Computed values

| Compound | Space group | Theory | Result |
|---|---|---|---|
| Pd9BiSb2 | P4/mmm | DFT-r2SCAN | product of resistivity and electron mean free path along the least favourable axis 12.1 ×10⁻¹⁶ Ω m² |
| TiCuTe2 | P2_1/m | DFT-r2SCAN | product of resistivity and electron mean free path along the least favourable axis 192 ×10⁻¹⁶ Ω m²; spin polarisation of the current 49 % |
| La2YCu9 | R-3m | DFT-r2SCAN | product of resistivity and electron mean free path along the least favourable axis 24.6 ×10⁻¹⁶ Ω m² |
| Sn2CuTlS4 | Cmcm | DFT-r2SCAN | product of resistivity and electron mean free path along the least favourable axis 643 ×10⁻¹⁶ Ω m² |